First-principles data

ordered Sn0.5Ge0.25Si0.25 (Pmm2) / LDA (remark: doubtful) / N(E) within ~0.2 eV of E_F 0.084 states/eV per atom
C3GeSn4 (P3m1), uniaxial strain ∥ [0001]: +0.75% / rev-vdW-DF2 / N(E) within ~0.2 eV of E_F 0.258 states/eV per atom
CSi7 (Pm), uniaxial strain ∥ [100]: -1.5% / r²SCAN / N(E) within ~0.2 eV of E_F 0.052 states/eV per atom / strain energy per atom 3.309 meV atom⁻¹ / σ_uniaxial (tensile > 0) -4.098 GPa
AlB2-type yttrium diboride / GGA-PBE / N(E) within ~0.2 eV of E_F 0.323 states/eV per atom / ⟨v_F⟩ 6.044 10⁵ m/s